r2SCAN meta-GGA gives Ag2Al2STe3 in C2 an average nearest-neighbor distance around Ag (CN = 4) of 2.748 Å.
HSE06 hybrid DFT gives TiAgCu3Te4 in I222 an average nearest-neighbor distance around Ag (CN = 4) of 2.770 Å.